Mo₃VSeTe₇ in P3m1, no. 156, neutral vanadium-on-tellurium antisite defect (site 5 of 7), cell size N_atoms = 36 by r2SCAN+rVV10 (remark: doubtful) => M_tot per cell 2.014 Bohr magnetons, maximum local spin moment 2.600 Bohr magnetons